Calculated properties

formula, space group, case, functional, remark, density of states within about 0.2 eV of the Fermi level [states/eV per atom]
orthorhombic Y₂RhNiAl(100) surface, "Imm2, #44", film thickness 6.2 Å, r2SCAN+rVV10, -, 0.648
ZrTa5Ru6, P2/m, "(001) surface, 13.6 Å film", DFT-HSE06, -, 0.482
orthorhombic Sc₅Se₄S, "Immm, #71", -, DFT-HSE06, -, 0.488
trigonal GaAl₃N₃Sb, "P3m1, #156", "freestanding sheet, 1 ML", DFT-HSE06, doubtful, 0.109